Simulation summary

RhCo3N (#221), neutral missing N atom, 40-atom cell, from the pure elements by PBEsol => energy of formation 0.4 eV